r²SCAN with spin–orbit coupling run on 2H-CuInO2 (remark: The undoped crystal's own electrons and holes change the coefficient by 10 μV/K or more up to 10¹⁹ per cm³ at 600 K and up to 10²⁰ at 900 K, and the second set's often at heavier doping and lower temperature too. Those values, of which some even have their sign reversed, hang on the gap, and on giving electrons and holes the same relaxation time. r2SCAN usually makes a gap too narrow. HSE06 gives these bands a gap of 1.68 eV) finished: Seebeck coefficient along a at zero doping and T = 600 K = -275 μV/K, Seebeck coefficient along a at zero doping and T = 900 K = -170 μV/K, Seebeck coefficient along c at zero doping and T = 600 K = -506 μV/K, Seebeck coefficient along c at zero doping and T = 900 K = -362 μV/K
r²SCAN run on NaCa3RuO6 in R-3c, at 600 K finished: cubic anharmonic force as a percentage of the harmonic force at classical thermal displacements = 23, percentage contribution of four-phonon processes to the scattering of heat-carrying phonons = 12, 100 × κC/(κP + κC) = 27